Simulation summary

Compound & Space group & Theory & Result & lab value \\
\hline
CsMnSb & P4/nmm & r²SCAN+rVV10 & per-atom electron population of the occupied Cs(5p) states 5.9; centre of gravity of the occupied Cs 5p states with respect to the top of the valence band -9.81 eV; per-atom electron population of the occupied Mn(3d) states 5.4; centre of gravity of the occupied Mn 3d states with respect to the top of the valence band -3.14 eV; per-atom electron population of the occupied Sb(5s) states 1.7; centre of gravity of the occupied Sb 5s states with respect to the top of the valence band -8.74 eV & - \\
K4CdP2 & R-3m & r²SCAN+rVV10 & electron DOS mass mde 0.29 mₑ; effective density of states in the conduction band at 300 K 4e+18 per cm³; energy separation between the two lowest conduction bands 1.90 eV; hole mass 3.8 mₑ; m*_DOS,h 8.7 mₑ; effective DOS Nv (T = 300 K) 6.4e+20 per cm³ & - \\
Na3Eu3Bi2Sb & P-62m & r²SCAN+rVV10 & average Bader volume per Na atom 10.2 Å3; average Bader volume per Eu atom 25.8 Å3; average Bader volume per Bi atom 56.0 Å3; average Bader volume per Sb atom 59.9 Å3 & - \\
La2Ni4Ga3Al & P-4m2 & r²SCAN & elastic constant C11 161 GPa; elastic constant C12 64.8 GPa; elastic constant C13 91.1 GPa; elastic constant C33 131 GPa; elastic constant C44 5.2 GPa; elastic constant C66 -0.4 GPa & - \\
Te & R-3 & GW (G0W0 from r²SCAN) & computed energy band gap 0.82 eV & Te (hexagonal): band gap 0.32 eV (300 K, direct) \\
DyCu4In & F-43m & r²SCAN & reflectance at a wavelength of 450 nm 62 %; reflectance at a wavelength of 550 nm 70 %; reflectance at a wavelength of 633 nm 73 %; reflectance at a wavelength of 650 nm 73 % & - \\
Ba3Bi6GeSe13 & P21/m & r²SCAN+rVV10 & E above hull 9 meV per atom; cohesive energy per atom 3.62 eV/atom; ρ_calc 6.80 g/cm3; spin-orbit-corrected formation energy per atom -0.896 eV/atom & - \\
M-fergusonite lutetium orthoniobate & - & r²SCAN & conduction-band effective mass 2.20 mₑ & - \\
K2SrNpS4 & P2/m & r²SCAN+rVV10 & net magnetization 0.16 T & - \\
half-Heusler LiInSi & - & r²SCAN & dNN(In–Si) 2.70 Å; dNN(Li–Si) 2.70 Å & - \\
FeRh2Pd & P4/mmm & r²SCAN & average Bader charge of Fe 0.68 e; average Bader charge of Rh -0.30 e; average Bader charge of Pd -0.08 e & - \\
YTiTaIr2 & I-4m2 & r²SCAN & absorption cross section per unit volume of a small sphere in water from 400 to 700 nm 14 μm²/μm³; absorption cross section per unit volume of a small sphere in water from 700 to 1350 nm 6.3 μm²/μm³ & - \\